Calculated properties

## ordered Zr$_{3}$In$_{0.5}$Al$_{0.5}$ (space group Pm$\bar{3}$, no. 200), gallium atom occupying an aluminum lattice site, 1-in-4 replacement
GGA-PBEsol results
substitution energy: -0.27 eV

## Zr2V3Al (space group R-3m), Sn substituting for Al, 1 in 4
PET-MAD-S 1.6 (machine-learned potential) results
substitution energy: -0.16 eV

## Hf5IrGa2 (space group Fmmm), Sc substituting for Hf (6-fold site), 1 in 20
optB88-vdW results
remark: doubtful: it includes the strain energy of another functional's geometry
substitution energy: -0.10 eV

## MnNi$_{2}$Al$_{4}$ (space group R$\bar{3}$m, no. 166), silver atom occupying a nickel lattice site, 1-in-8 replacement
GGA-PBEsol results
substitution energy: 1.45 eV

## TiS (space group P6$_{3}$/mmc, no. 194), antimony atom occupying a titanium lattice site, 1-in-18 replacement
GGA-PBEsol results
substitution energy: 5.39 eV

## CdCN$_{2}$ (space group R$\bar{3}$m, no. 166), scandium atom occupying a cadmium lattice site, 1-in-13 replacement
r²SCAN results
remark: doubtful
substitution energy: -3.22 eV

## TiTa$_{2}$ (space group I4/mmm, no. 139), tin atom occupying a tantalum lattice site, 1-in-18 replacement
OFR2 results
remark: doubtful: it includes the strain energy of another functional's geometry
substitution energy: -1.10 eV

## hexagonal Ni$_{3}$In, sodium atom occupying an indium lattice site, 1-in-6 replacement
r²SCAN results
remark: doubtful: it includes the strain energy of another functional's geometry
substitution energy: 2.27 eV